formula; functional; remark; result
Nb0.6Si0.4O1.4N0.6/GaN; dielectric-dependent PBE0; a learned potential made the glass; calculated forbidden gap width of the dielectric 3.905 eV
Si0.7Al0.3O1.59N0.18/GaN; r2SCAN with hybrid band edges; "a learned potential made the glass; this method failed a lab check: barrier for electrons"; electron barrier height 3.928 eV
CuZn on 3C-SiC(110); r2SCAN; -; interface energy E_int 2.19 J/m^2
monoclinic Sr2Ru3O10(110)/B1 NaI(100) stack; r2SCAN+rVV10; this method failed a lab check: work of separation; interface separation energy 0.46 J/m^2